{"formula": "ScSeS", "sg": "P-1", "case": "(100) surface, 7.4 Å film", "xc": "DFT-r2SCAN", "IP [eV]": 4.7}
{"formula": "Sn2In3Au3", "case": "(110) surface slab, film thickness ca. 10 Å, Miller indices {110} referred to the underlying tetragonal lattice", "xc": "DFT-PBEsol", "work function φ [eV]": 4.4}
{"formula": "tetragonal W2Ca3N6(101)", "sg": "I4/mmm, No. 139", "case": "slab thickness = 11.4 Å", "xc": "DFT-PBEsol", "computed electronic band gap [eV]": 0.5}
{"formula": "rhombohedral Bi2CaSrO6", "sg": "R3, No. 146", "xc": "DFT-PBEsol", "hole eff. mass (directional harmonic avg.) [m0]": 1.163, "Voigt–Reuss–Hill shear modulus [GPa]": 49.67, "E_Hill [GPa]": 128.3, "highest Γ-point phonon frequency of the simulation cell [cm⁻¹]": 520.1, "νH": 0.291, "polycrystalline longitudinal sound velocity [km s⁻¹]": 4.925}
{"formula": "Pt4Ag", "sg": "R-3m", "case": "neutral Pt vacancy (next to 12 Pt), 35-atom cell, Ag-rich", "xc": "DFT-PBEsol", "formation energy [eV]": 0.8}
{"formula": "orthorhombic Si7C5Ge2", "sg": "Imm2, No. 44", "case": "neutral Si_i defect, 28-atom simulation cell", "xc": "DFT-r2SCAN", "largest displacement magnitude among host-lattice atoms [Å]": 0.886}
{"formula": "triclinic VTi2Ta3C6", "sg": "P-1, No. 2", "case": "Hf_Ta defect (site 2 of 2), on 1 of 6 sublattice sites", "xc": "DFT-r2SCAN", "substitution energy E_sub [eV]": -0.5}
{"formula": "tetragonal copper gallium diselenide", "sg": "I-42m, No. 121", "xc": "OFR2", "computed electronic band gap [eV]": 1.3, "experiment": "CuGaSe2 (chalcopyrite, I-42d): band gap = 1.68 eV"}
{"formula": "orthorhombic Sn2Ge3Si3", "sg": "Amm2, No. 38", "case": "Pb_Sn defect, on 1 of 8 sublattice sites", "xc": "DFT-PBEsol", "substitution energy E_sub [eV]": 0.7}
{"formula": "hexagonal Co3FeY2(10-10)", "sg": "P63/mmc, No. 194", "case": "slab thickness = 8.8 Å", "xc": "HISS", "computed electronic band gap [eV]": 0.0}
{"formula": "vysotskite (palladium sulfide)", "sg": "P42/m, No. 84", "case": "Cd_Pd defect (site 2 of 3), on 1 of 16 sublattice sites", "xc": "DFT-r2SCAN", "computed E_gap (HOMO-LUMO) [eV]": 0.154}
{"formula": "monoclinic Zn4Cd2STe4Se", "sg": "Cm, No. 8", "xc": "DFT-PBEsol", "volume [Å^3/atom]": 27}
{"formula": "rhombohedral WRaF6(11-20)", "sg": "R-3m, No. 166", "case": "slab thickness = 7.6 Å", "xc": "DFT-HSE06", "IP [eV]": 4.8}
{"formula": "tetragonal Ag2Au3", "sg": "I4/mmm, No. 139", "xc": "DFT-PBEsol", "ΔHf [eV per atom]": 0.0}
{"formula": "Y3Rh2AuZn3", "sg": "P31m", "case": "neutral Zn vacancy, 27-atom cell", "xc": "v2-sregTM", "near-Fermi-level density of states (DOS, window half-width ≈ 0.4 eV) [states/eV per atom]": 0.595}
{"formula": "rhombohedral Cu2IrMg4(0001)", "sg": "R-3m, No. 166", "case": "slab thickness = 7.0 Å", "xc": "DFT (LDA)", "remark": "doubtful: it includes the strain energy of another functional's geometry", "surface energy per unit area [J/m²]": 1.0}